When a V_O filled by one H in amorphous In-Sn-O, In:Sn = 1:1 is calculated with HISS (remark: a learned potential made the glass; not checked against measurements; some of its traps are shallow in r2SCAN, and may ionise in a larger cell; leaves out sites that trap nothing; at some sites another trap is over 1 eV lower), the standard deviation over sites of the transition level (+1/-1) is 0.55 eV and the standard deviation over sites of the transition level (+1/-1, after any downhill hop at each charge) is 0.46 eV.
We ran DD-PBE0 on interstitial O in amorphous Ga-Zn oxide (Ga:Zn = 2:1) (remark: a learned potential made the glass; not checked against measurements, and a related check on crystals missed) and found that its standard deviation over sites of the transition level (0/-2) is 0.20 eV and its standard deviation over sites of the transition level above valence band (0/-2) is 0.31 eV.
When H at an interstitial site in amorphous In-Hf oxide (In:Hf = 5:1 at. ratio) is calculated with HISS (remark: a learned potential made the glass; not checked against measurements), the standard deviation over sites of the transition level (+1/-1, counting only the hydride at -1) is 0.19 eV.
When a V_O filled by one H in amorphous In-Al-O, In:Al = 2:1 is calculated with HSE06 (relaxed in HSE06) (remark: a learned potential made the glass; not checked against measurements; the RPA puts such levels lower in energy; some of its traps are shallow in r2SCAN, and may ionise in a larger cell; at some sites another trap is over 1 eV lower), the standard deviation over sites of the transition level (+1/-1) is 0.37 eV and the standard deviation over sites of the transition level (+1/-1, after any downhill hop at each charge) is 0.36 eV.
We ran HSE06 (relaxed in HSE06) on V_O defect in amorphous In-Zn oxide, In/Zn = 2/1 (remark: a learned potential made the glass; not checked against measurements; the RPA puts such levels lower in energy; some of its traps are shallow in r2SCAN, and may ionise in a larger cell; leaves out sites that trap nothing; at some sites another trap is over 1 eV lower) and found that its standard deviation over sites of the transition level (+2/0) is 0.29 eV and its standard deviation over sites of the transition level (+2/0, after any downhill hop at each charge) is 0.28 eV.
When hydrogen interstitial defect in amorphous In-Ga-Zn oxide of metal composition In:Ga:Zn = 10:1:1 is calculated with HISS (remark: a learned potential made the glass; not checked against measurements), the standard deviation over sites of the transition level (+1/-1, counting only the hydride at -1) is 0.28 eV.
When hydrogen interstitial in a-SnO2 is calculated with r2SCAN (remark: a learned potential made the glass; not checked against measurements; the RPA puts such levels lower in energy; some of its traps are shallow in r2SCAN, and may ionise in a larger cell), the standard deviation over sites of the transition level (+1/-1) is 0.23 eV and the standard deviation over sites of the transition level (+1/-1, after any downhill hop at each charge) is 0.27 eV.
When H at an interstitial site in amorphous In-Nb oxide (In:Nb = 5:1 at. ratio) is calculated with r2SCAN (remark: a learned potential made the glass; not checked against measurements; the RPA puts such levels lower in energy; single trapped electrons weren't searched, and may be lower in hybrids; some of its traps are shallow in r2SCAN, and may ionise in a larger cell), the standard deviation over sites of the transition level (+1/-1) is 0.23 eV and the standard deviation over sites of the transition level (+1/-1, after any downhill hop at each charge) is 0.21 eV.